Computed values

| Compound | Space group | Functional | Remark | Formation energy [eV per atom] |
|---|---|---|---|---|
| MgZrSb | I4/mmm | HSE06 | doubtful: it includes the strain energy of another functional's geometry | -0.60 |
| La₂Ru₂Ga₂C | C2/m | HSE06 | doubtful: it includes the strain energy of another functional's geometry | -0.63 |